First-principles data

According to PBEsol, ferruccite (NaBF₄) (space group #63) has a theoretical minimum direct energy gap of 8.234 eV.